Calculated properties

Calculations on D022 Al₃V(100) surface (3.7 Å film) with DFT-LDA (remark: doubtful: it includes the strain energy of another functional's geometry) yield a surface energy per unit area of 2.3 J m⁻².
With vdW-DF-C09, we obtain for intermetallic VWAl (P3m1, No. 156) a density of states within about 0.2 eV of the Fermi energy of 0.447 states/eV per atom and an average Fermi velocity of 3.962 10⁵ m/s.
With r2SCAN meta-GGA, we obtain for a neutral vacancy on the Y sublattice (V_Y) (next to 3 Mg, 12 Rh and 1 Y) in intermetallic MgY₃Rh₈ (Cm, No. 8) (36-atom cell) an average outward breathing displacement of the defect's nearest neighbours of -0.146 angstrom and a maximum host-atom displacement of 0.908 angstrom.
With GGA-PBEsol, we obtain for scandium silver germanide (ScAgGe) (P-6m2, No. 187) a V/N of 18 Å^3/atom.
Calculations on intermetallic SrZn₂InGa(100) surface (Imm2, No. 44) (8.7 Å film) with r2SCAN meta-GGA yield an electron work function of 3.7 eV.
With GGA-PBEsol, we obtain for intermetallic Ba₃Cd₄Au₄ (Immm, No. 71) an E_f of -0.5 eV atom⁻¹.
Calculations on Pt-site Al (Al_Pt) in intermetallic Ba₄PtPd₂ (I-42d, No. 122) (1 in 4) with r2SCAN meta-GGA yield a density of states within about 0.4 eV of the Fermi energy of 0.539 states/eV per atom.
Calculations on Ag-site Li (Li_Ag) (10-fold site) in silver telluride (Ag₃Te₂) (P2, No. 3) (1 in 18) with GGA-PBEsol yield a ΔE_sub of -1.3 eV.
With r²SCAN+rVV10, we obtain for a sheet of HfZrPtSe6 (Cm) (2 layers) an ionization energy of 5.7 eV.
With HSE06 hybrid DFT, we obtain for the (11-20) facet of strontium copper selenide (SrCu₂Se₂) (P-3m1, No. 164) (6.2 Å film) an average nearest-neighbor distance of 2.545 angstrom, a vertical distance between the film's topmost and bottommost nuclei of 4.337 angstrom and a separation of the closest pair of atoms of 2.396 angstrom.
Calculations on In4Al3Sb7 (Cm) with HSE06 hybrid DFT yield a calculated largest gap near EF of 1.076 eV and a calculated E_LUMO − E_HOMO of 1.076 eV.
Calculations on intermetallic MnFe₂Co (P-6m2, No. 187) with SevenNet-l3i5 (machine-learned potential) yield a stiffness matrix element C44 of 79.87 GPa, a Hill-averaged Poisson ratio of 0.127, a longitudinal sound velocity vl (polycrystalline) of 5.315 km s⁻¹, a transverse wave speed cT in a polycrystalline solid of 3.475 km s⁻¹ and a Debye temperature derived from elastic moduli of 506.8 K.
Calculations on intermetallic CaPt₂Ga₂(100) surface (P4/nmm, No. 129) (6.1 Å film) with HSE06 hybrid DFT yield a density of states within about 0.2 eV of the Fermi energy of 0.209 states/eV per atom.
With r2SCAN meta-GGA, we obtain for InGaPSb (I212121) an a of 5.993 angstrom, a lattice parameter b of 6.015 angstrom and a cell parameter along the c axis of 11.99 angstrom.
With HSE06 hybrid DFT, we obtain for ordered W₀.₅Mo₀.₅(100) surface (P4/nmm, No. 129) (6.7 Å film) an electron work function of 4.9 eV.
Calculations on LaZrTe3 (C2/m) with MS1 yield a density of states within about 0.4 eV of the Fermi energy of 0.510 states/eV per atom.
Calculations on intermetallic Ag₄Cu(100) surface (C2/m, No. 12) (9.4 Å film) with EAM (force field) yield a surface energy per unit area of 1.2 J m⁻².
With DFT-LDA, we obtain for the (100) surface of LaRhSi2 (P21/m) (8.8 Å film) a density of states within about 0.2 eV of the Fermi energy of 0.511 states/eV per atom.
With vdW-DF3-opt2, we obtain for SnHfSe₂Te₂ (P3m1, No. 156) a density of states within about 0.4 eV of the Fermi energy of 0.249 states/eV per atom.
Calculations on HgFr₄AsP (P2₁/m, No. 11) with HSE06 hybrid DFT yield an E_f of -0.4 eV atom⁻¹.
Calculations on intermetallic TiWCrCo₅ (Amm2, No. 38) with r2SCAN meta-GGA (remark: doubtful) yield a net magnetization of 0.3 μB/atom.
With MS2, we obtain for tantalum niobium carbide (TaNbC) (P3m1, No. 156) (remark: doubtful) an average Fermi velocity of 3.628 10⁵ m/s.
With GGA-PBEsol, we obtain for a slab model of the (11-20) surface of strontium magnesium zinc germanide (SrMgZn₂Ge₂) (about 9 Å thick (on the ordered crystal's own axes), with Cd for the outermost Zn) (remark: doubtful) an electron work function of 3.5 eV.
With HSE06 hybrid DFT, we obtain for intermetallic RhAu₃Cu₄ (C2/m, No. 12) a density of states within about 0.2 eV of the Fermi energy of 0.240 states/eV per atom.
With r²SCAN+SOC, we obtain for intermetallic Ca₃Mg₄La(110) surface (P4/mmm, No. 123) (13.8 Å film) (remark: doubtful) a density of states within about 0.2 eV of the Fermi energy of 1.006 states/eV per atom.
Calculations on the (100) facet of rubidium platinum telluride (Rb₂PtTe₂) (Immm, No. 71) (10.0 Å film) with HISS+SOC (remark: doubtful) yield an electron work function of 3.3 eV.
With GGA-PBEsol, we obtain for intermetallic Ru₂Ir₂CuAl₃(11-20) surface (R-3m, No. 166) (10.5 Å film) a density of states within about 0.2 eV of the Fermi energy of 0.917 states/eV per atom.
Calculations on cesium rubidium rhodium oxide (CsRb₃RhO₄) (Cm, No. 8) with MACE-MPA-0 (machine-learned potential) yield a transverse wave speed cT in a polycrystalline solid of 1.613 km s⁻¹ and a Debye temperature derived from elastic moduli of 188.0 K.
Calculations on Ba substituting for Sr in LiSr3IrO6 (R-3c) (1 in 12) with r2SCAN meta-GGA yield an a of 9.680 angstrom, a cell parameter along the c axis of 11.17 angstrom, a ⟨dNN⟩ (dopant site, 8-fold coordination) of 2.704 angstrom and an atomic volume change ΔΩ/Ω0 of 1.548 %.
With r2SCAN meta-GGA, we obtain for SrHN(001) surface (Cmcm, No. 63) (16.3 Å film) a calculated E_gap of 1.6 eV.
With r2SCAN meta-GGA, we obtain for Hf-site Zr (Zr_Hf) in intermetallic HfTaMn₂ (P4/mmm, No. 123) (1 in 8) a density of states within about 0.4 eV of the Fermi energy of 0.754 states/eV per atom, a spin polarization near the Fermi level of -49.23 %, a net spin magnetic moment per cell of 4.263 μB and a maximum spin magnetic moment on a single atom of 0.542 μB.
With HSE12s, we obtain for the (001) surface of Mg2LaY2 (Cmcm) (5.5 Å film) a calculated E_gap of 0.0 eV.